Crystal, Symmetry, Case, Functional, Remark, Result
LiBeAs, P4/nmm, -, HSE06, -, theoretical band gap 1.63 eV
MoGeO2, C2/m, -1% biaxial strain in the (010) plane, r2SCAN, -, lowest optical phonon at the zone centre (negative if imaginary) 78.88 cm⁻¹
BeMg2ZnSeTe3, Amm2, -, PBEsol, -, electron effective mass 0.16 electron masses
InGa3P3As, Amm2, -0.5% uniaxial strain along [001], LDA, -, theoretical band gap 0.74 eV
Co2HfSi2, I4/mmm, at 4 GPa, PBEsol, -, bulk modulus 224 GPa
Ni2PdO4, Cmmm, -, PBEsol, -, formation energy -0.56 eV per atom
rock-salt calcium monotelluride, Fm-3m, +3% biaxial strain in the (110) plane, PBEsol on HSE06 bands+SOC, -, "electron mobility at 300 K (mean over directions) 67.39 cm²/(V s); electron mobility at 300 K (in the strained plane, on average) 65.69 cm²/(V s); electron mobility at 300 K (normal to the strained plane) 70.77 cm²/(V s); hole mobility at 300 K (mean over directions) 69.37 cm²/(V s); hole mobility at 300 K (in the strained plane, on average) 54.15 cm²/(V s); hole mobility at 300 K (normal to the strained plane) 99.83 cm²/(V s)"
NaSbSSe, R3m, on the lattice of NaIrSSe, DD-r2SCANH, -, theoretical band gap 1.15 eV
Sr3AsBi, Pmmn, -, SCAN+rVV10, -, volume 35.9 Å³ per atom
Mg5ZnO6, P-3m1, -, PET-OMAD-S (machine-learned potential), -, mean lattice thermal conductivity at 300 K 12.96 W/(m K); lattice thermal conductivity across the c axis at 300 K 15.37 W/(m K); lattice thermal conductivity along the c axis at 300 K 8.159 W/(m K); mean lattice thermal conductivity at 300 K with a single isotope of each element 13.68 W/(m K)
Cs2TlCl3, Immm, +0.75% biaxial strain in the (001) plane, SCAN+rVV10, -, theoretical band gap 4.25 eV
Nb4AuSiC2, P-6m2, -, r2SCAN, -, phonon-limited resistivity at 300 K 57.9 μΩ cm
InAuNiSn, P3m1, +1.5% biaxial strain in the (11-20) plane, HSEsol+SOC, -, volume 19.0 Å³ per atom
Zr2Cu4ZnAl, P-3m1, on the lattice of Zr2Ni4ZnAl, r2SCAN, -, resistivity from phonons at 300 K (in the basal plane) 24.96 μΩ cm; resistivity from phonons at 300 K (along c) 71.32 μΩ cm; electron-phonon coupling constant λ 0.340; electrons' mean free path at 300 K 5.395 nm
Ba2SrF6, Immm, -, optB88-vdW, doubtful: it includes the strain energy of another functional's geometry, formation energy -4.15 eV per atom
Au6Sb3TeSe2, Cm, -, PET-OMAD-S (machine-learned potential), -, shear modulus (Hill average) 19.99 GPa; Young's modulus (Hill average) 55.65 GPa; highest zone-centre vibration of the computed cell 159.3 cm⁻¹; energy of mixing from Au2SbTe and Au2SbSe in the R3m structure 4.889 meV/atom; Poisson's ratio (Hill average) 0.392; longitudinal speed of sound in a polycrystal 3.126 km/s
SrCu2SiS4, I-42m, +2.4% biaxial strain in the (001) plane, HISS, without LO-TO splitting, highest zone-center phonon 540 cm⁻¹
NiPdAg2O4, P2/m, +2% biaxial strain in the (001) plane, PBE0, -, theoretical band gap 2.39 eV
TlAlS2, I-4m2, -, PET-MAD-S 1.6 (machine-learned potential), -, formation energy -1.02 eV per atom
Ti2TaMo3, Cmmm, -, PET-OMAD-S (machine-learned potential), without LO-TO splitting, highest zone-center phonon 270 cm⁻¹
K4ZnBi2, R-3m, -, PBEsol, -, elastic constant C44 2.13 GPa; highest zone-centre vibration of the computed cell 252.8 cm⁻¹; Poisson's ratio (Hill average) 0.320; longitudinal speed of sound in a polycrystal 2.325 km/s; transverse speed of sound in a polycrystal 1.196 km/s; elastic Debye temperature 113.3 K
Ga4As3Sb, P-4m2, -, PBEsol, -, volume 24.0 Å³ per atom
Mg2AlGa3O8, R-3m, +3% shear strain between [11-20] and [1-100], PBEsol+D3, -, energy relative to the unstrained cell 2.663 meV/atom; shear stress 2.764 GPa
HfAl2, P6/mmm, -, RPA@r2SCAN, doubtful: it includes the strain energy of another functional's geometry, formation energy -0.33 eV per atom